Calculated properties

| Crystal | Symmetry | Case | Method | Remark | Result |
|---|---|---|---|---|---|
| LiMnPt₂Sn₂ | P4̄m2 | - | PBEsol | - | density of states within about 0.4 eV of the Fermi level 0.556 states/eV per atom; spin polarisation near the Fermi level -18.82 %; shear modulus (Hill average) 22.83 GPa; Young's modulus (Hill average) 63.72 GPa; largest spin moment on one atom 3.719 μB; energy of mixing from LiPtSn and MnPtSn in the F-43m structure 3.303 meV/atom |
| Ti₂Ta₅ | I4/mmm | - | HSE06 | - | density of states within about 0.4 eV of the Fermi level 1.244 states/eV per atom |
| Hf₃Si₂ | P4/mbm | cobalt-on-silicon substitution, 1 in 12 | HSE03 | - | density of states within about 0.4 eV of the Fermi level 0.583 states/eV per atom |
| Au₄AgCu₂ | Pbam | neutral gold antisite on the silver site, 28-atom cell | mBEEF | - | density of states within about 0.4 eV of the Fermi level 0.306 states/eV per atom |
| Ti6CuGa2 | P-62m | - | HSE06 | - | density of states within about 0.4 eV of the Fermi level 0.722 states/eV per atom |
| Nb₆WRh | I4/mmm | - | HSE06 | - | density of states within about 0.4 eV of the Fermi level 0.572 states/eV per atom |
| Sc₅ZrAu₄ | P4/mmm | zinc-on-gold substitution (site 2 of 2), 1 in 16 | OFR2 | - | density of states within about 0.4 eV of the Fermi level 0.886 states/eV per atom |
| Mg₃Ag₄Al | I4/mmm | - | LDA | - | density of states within about 0.4 eV of the Fermi level 0.245 states/eV per atom |
| V₃SnO₈ | P2 | neutral vanadium vacancy (site 2 of 3), 24-atom cell | PBEsol | - | density of states within about 0.4 eV of the Fermi level 0.240 states/eV per atom; spin polarisation near the Fermi level 42.99 %; net spin moment of the cell 0.999 μB; largest spin moment on one atom 0.615 μB |
| RuNi2Al3 | P-3m1 | Si substituting for Al (next to 6 Ni and 2 Ru), 1 in 18 | r2SCAN+rVV10 | - | density of states within about 0.4 eV of the Fermi level 0.489 states/eV per atom |
| FeSi2 | P4/mmm | Ca substituting for Fe, 1 in 8 | r2SCAN+rVV10 | - | density of states within about 0.4 eV of the Fermi level 0.298 states/eV per atom; spin polarisation near the Fermi level 40.54 %; net spin moment of the cell 4.352 μB; largest spin moment on one atom 0.908 μB |
| Sc3Te4 | Cmmm | neutral Te-on-Sc antisite (site 2 of 2), 28-atom cell | HSE06 | - | density of states within about 0.4 eV of the Fermi level 0.191 states/eV per atom |
| Ta₂Pd₉Au | P4/mmm | neutral palladium vacancy (site 4 of 4), 24-atom cell | r2SCAN | - | density of states within about 0.4 eV of the Fermi level 0.336 states/eV per atom |
| ZrPt2Se4Te2 | P3m1 | - | HSE06+D3(BJ) | - | density of states within about 0.4 eV of the Fermi level 0.133 states/eV per atom |
| Nb₂Ru₄LiIn | P4/mmm | - | revTPSS | - | density of states within about 0.4 eV of the Fermi level 0.789 states/eV per atom |
| Mg₂Pd₅Ag₂Au₃ | C2/m | - | vdW-DF-C09 | - | density of states within about 0.4 eV of the Fermi level 0.366 states/eV per atom |
| Co₄Ni₂Cu | P3m1 | - | optB88-vdW | - | density of states within about 0.4 eV of the Fermi level 1.035 states/eV per atom; spin polarisation near the Fermi level -53.04 %; largest spin moment on one atom 1.605 μB |
| CaScAu₄Al₂ | R3̄m | neutral calcium vacancy, 32-atom cell | r2SCAN+SOC | - | density of states within about 0.4 eV of the Fermi level 0.427 states/eV per atom |
| Nb5Se4 | I4/m | Ni substituting for Nb (7-fold site), 1 in 15 | r2SCAN | - | density of states within about 0.4 eV of the Fermi level 0.470 states/eV per atom |
| USbAs | P4/nmm | - | mBEEF | doubtful: the cells may be in different spin or electronic states, so their differences needn't come from the stated change | density of states within about 0.4 eV of the Fermi level 1.967 states/eV per atom; spin polarisation near the Fermi level 78.24 %; largest spin moment on one atom 1.768 μB |
| Ti12InSn3 | Pmmm | neutral Sn vacancy (site 1 of 2), 32-atom cell | PBEsol | - | density of states within about 0.4 eV of the Fermi level 1.539 states/eV per atom |
| MgScAu4Al2 | R-3m | neutral Au-on-Al antisite, 32-atom cell | HSE06 | - | density of states within about 0.4 eV of the Fermi level 0.327 states/eV per atom |
| Yb2PdPt5 | I4/mmm | - | LDA | - | density of states within about 0.4 eV of the Fermi level 0.763 states/eV per atom; energy of mixing from YbPt3 and YbPd3 in the Pm-3m structure -1.835 meV/atom |
| Co₄PtNi | Pmm2 | neutral platinum vacancy, 36-atom cell | r2SCAN | - | density of states within about 0.4 eV of the Fermi level 0.910 states/eV per atom; spin polarisation near the Fermi level -68.54 %; net spin moment of the cell 50.27 μB; largest spin moment on one atom 1.987 μB |
| CaGa4 | P-1 | neutral Ga vacancy (site 1 of 2), 25-atom cell | PBEsol | - | density of states within about 0.4 eV of the Fermi level 0.295 states/eV per atom |
| ordered PtS₀.₇₅Te₁.₂₅ | P3m1 | neutral sulfur vacancy (site 2 of 3), 36-atom cell | rVV10 | - | density of states within about 0.4 eV of the Fermi level 0.422 states/eV per atom |
| SrMg₄Zn | Pmma | neutral magnesium antisite on the strontium site, 48-atom cell | r2SCAN+rVV10+SOC | - | density of states within about 0.4 eV of the Fermi level 0.443 states/eV per atom |
| BaCu₈P₄ | P1̄ | - | LDA | - | density of states within about 0.4 eV of the Fermi level 0.308 states/eV per atom |
| UMn₄P₂ | P4₂/mnm | - | PBEsol+SOC | - | density of states within about 0.4 eV of the Fermi level 1.483 states/eV per atom |
| GaB₅P₆ | P3m1 | - | LDA | - | density of states within about 0.4 eV of the Fermi level 0.094 states/eV per atom |
| Fe₂Pt₄Ni₃ | C2/m | neutral iron antisite on the nickel site (next to 4 Fe and 8 Pt), 36-atom cell | HSE06 | - | density of states within about 0.4 eV of the Fermi level 0.314 states/eV per atom; spin polarisation near the Fermi level -33.68 %; net spin moment of the cell 46.28 μB; largest spin moment on one atom 3.646 μB |
| hexagonal TiB₂ | - | lithium-on-titanium substitution, 1 in 8 | PBEsol | - | density of states within about 0.4 eV of the Fermi level 0.185 states/eV per atom |